First-principles data

crystal  symmetry  case  theory  remark  result
Mg4Rh3Ni  R-3m  neutral Mg vacancy (next to 3 Ni and 5 Rh), 32-atom cell, from the pure elements  DFT (r2SCAN)  -  formation energy 3.31 eV
rhombohedral Al8ZnNi6  R-3  Cu substituting for Al (11-fold site), on 1 of 16 sublattice sites  r2SCAN+rVV10  -  density of states within about 0.4 eV of the Fermi level 0.362 states/eV per atom
(001) orthorhombic Hf2O surface  Pnnm  d_slab = 7.9 Å  TM  -  density of states within about 0.2 eV of the Fermi level 0.683 states/eV per atom
orthorhombic SnPbTe2  Amm2  freestanding sheet, N = 2 layers  rSCAN  doubtful  electron affinity 3.24 eV
cubic Cu3AsS4  P-43m  Fe substituting for As, on 1 of 4 sublattice sites  r2SCAN+rVV10  -  density of states within about 0.4 eV of the Fermi level 0.427 states/eV per atom; spin polarisation near the Fermi level 10.91 %; net spin moment of the cell 3.375 μB; largest spin moment on one atom 3.410 μB
tetragonal AuRb5O2Te  P4/mmm  -  DFT (PBEsol)  -  elastic constant C44 6.66 GPa; highest zone-centre vibration of the computed cell 585.4 cm⁻¹; Poisson's ratio (Hill average) 0.302; longitudinal speed of sound in a polycrystal 2.855 km/s; transverse speed of sound in a polycrystal 1.519 km/s; elastic Debye temperature 157.6 K
(010) orthorhombic PtGeTe surface  Pca21  d_slab = 12.6 Å  hybrid DFT (HSE06)  doubtful: it includes the strain energy of another functional's geometry  surface energy 0.59 J/m2
Ca3As2P  P-62m  neutral Ca vacancy (site 2 of 2), 36-atom cell, from the pure elements  rev-vdW-DF2  doubtful: it includes the strain energy of another functional's geometry  formation energy 4.04 eV